{"compound": "Ni at the Σ11 (332)[1-10] symmetric tilt grain boundary in bcc Mo", "system": "one solute atom per 0.93 nm²", "method": "PBEsol", "remark": "the same calculation in r2SCAN missed its lab check", "ΔE_seg for the most stable segregation site, bulk Mo substitutional reference (negative = attractive) [eV]": -1.40}